compound  symmetry  system  functional  Sb Mössbauer isomer shift with respect to InSb [mm/s]  eQV_zz(Sb) [mm/s]  zz component of the Sb electric-field-gradient tensor in its principal axis system [×10²¹ V/m²]  electric field gradient asymmetry η at the antimony nucleus
Hf5ZnSb3  P63/mcm  121Sb Mössbauer spectrum  r²SCAN  2.18  1.71  -3.90  0.57
Cs2SbI5  I4mm, #107  121Sb Mössbauer parameters  r2SCAN+rVV10  -6.72  4.53  -10.3  0.00
Pd8Ga2Sb  C2/m, #12  121Sb Mössbauer parameters  r²SCAN  1.56  4.47  -10.2  0.32
Ti4NiSb2  I4/mcm, #140  121Sb Mössbauer parameters  r²SCAN  1.22  1.67  -3.81  0.43
Pd6SbAs2  C2/m, #12  121Sb Mössbauer parameters  r²SCAN  0.97  5.84  -13.3  0.42
Ni2RhSb6  P-31m, #162  121Sb Mössbauer parameters  r²SCAN  -0.70  -7.93  18.1  0.17
La2Pt4SbAs3  P-4m2, #115  121Sb Mössbauer parameters  r²SCAN  0.31  5.47  -12.5  0.00
Ti6BiSb  Amm2  121Sb Mössbauer spectrum  r²SCAN  2.75  -1.51  3.45  0.30
Sc4GeC2Sb  P-6m2  121Sb Mössbauer spectrum  r²SCAN  -0.82  15.68  -35.8  0.00
Zr2NiSb  P21/m, #11  121Sb Mössbauer parameters  r²SCAN  2.24  1.00  -2.28  0.85
(NO2)SbF6  Cmmm, #65  121Sb Mössbauer parameters  r2SCAN+rVV10  10.09  1.49  -3.39  0.69
Rh3Sb  P63/mmc, #194  121Sb Mössbauer parameters  r²SCAN  2.50  1.99  -4.55  0.00
La6SiSb2Te3  C2/m, #12  121Sb Mössbauer parameters  r2SCAN+rVV10  1.17  -0.77  1.76  0.17
Tl3HoSb2S6  C2/m, #12  121Sb Mössbauer parameters  r2SCAN+rVV10  -8.54  0.34  -0.78  0.11
SbF3  Imm2, #44  121Sb Mössbauer parameters  r2SCAN+rVV10  -6.29  15.71  -35.8  0.38
BaNi2Sb2  C2/m  121Sb Mössbauer spectrum  r²SCAN  0.66  -9.79  22.3  0.33
CuPtSbSe3  P212121, #19  121Sb Mössbauer parameters  r²SCAN  -5.22  7.38  -16.8  0.68
CsMoSbO6  Ima2  121Sb Mössbauer spectrum  r²SCAN  8.69  2.85  -6.51  0.32
Fe2Pd9Sb  P4/mmm  121Sb Mössbauer spectrum  r²SCAN  0.63  -0.74  1.69  0.00
Sc5Pt2Sb  I4/mcm  121Sb Mössbauer spectrum  r²SCAN  1.76  -0.74  1.69  0.00
Li4Y3SbSe8  R-3m, #166  121Sb Mössbauer parameters  r²SCAN  -8.35  0.83  -1.90  0.00
MgNi5Sb  P4/mmm  121Sb Mössbauer spectrum  r²SCAN  1.95  2.65  -6.04  0.00
ScRh2Sb  P4/mmm, #123  121Sb Mössbauer parameters  r²SCAN  1.88  -2.93  6.68  0.00
Ba6Sb2AsSe  P21/c, #14  121Sb Mössbauer parameters  r2SCAN+rVV10  0.91  2.61  -5.96  0.91